CoPd₂Te₂ (Ibam, #72) by PBEsol => logarithmic average phonon frequency ω_log 12.8 meV, product λ⟨ω²⟩ of EPC constant and mean square phonon frequency 41 meV²